Compound; Symmetry; Case; Functional; Defect formation energy at the valence band maximum (q = +1) [eV]; Defect formation energy at the valence band maximum (q = 0) [eV]; Defect formation energy at the valence band maximum (q = -1) [eV]
Ge(SeO3)2; No. 205; Cl dopant on an O site, at the chemical potential limit most favorable to the defect; r2SCAN with HSE06 band edges; -0.10; 2.75; 6.83